Simulation summary

diamond cubic silicon in No. 227, substitutional platinum dopant, charge +1, spin 1/2, about C3v symmetry, nucleus: Si with 4 Si at 2.35 to 2.37 Å, 6.04 Å from the atom with the most spin, mean of 3 alike | PBEsol on HSE06 geometries | net spin on the atom (in its Voronoi cell): 0.036 electrons